First-principles data

DFT-r2SCAN gives the C$_{i}$ defect in 4H-silicon carbide (4H polytype, charge 0, Cs symmetry, local vibrational mode: the 4th highest of 4, in a phonon gap) (remark: its lab check passed, but had no case like this; the ground state's spin is unsure) a harmonic isotope shift ν(¹³C) − ν(¹²C) for substitution of the defect C atom of -4.3 cm^-1.
r²SCAN on r²SCAN+rVV10 geometries predicts that Li on the Zn site at the 180° domain boundary on the (10$\bar{1}$0) plane in wurtzite ZnO (the zigzag inversion boundary IDB*, charge -1, one defect per 101 Å² of wall, wall moving held flat) (remark: not checked against measurements) has a domain-wall motion barrier without the defect, for the same wall area of 1.477 eV.
rev-vdW-DF2 predicts that SiCl-covered Si-terminated C54-TiSi$_2$(111) (1.36 nm² cell) (remark: not checked against measurements; the surface itself rearranges; at best metastable in rev-vdW-DF2) has a mean formation energy per adsorbate at 5.9 per nm², referenced to SiH$_4$(g), HCl(g) and H$_2$(g) of -1.27 eV and a mean formation energy per adsorbate at 11.0 per nm², referenced to SiH$_4$(g), HCl(g) and H$_2$(g) of -0.86 eV.
scalar-relativistic CCSD(T) gives an isolated pair of neutral K and Rh atoms (lowest electronic state found, head-on collision, by centre-of-mass energy) (remark: not checked against measurements) a turning-point distance for a collision energy of 1000 eV of 0.575 angstrom and a turning-point distance for a collision energy of 3000 eV of 0.393 angstrom.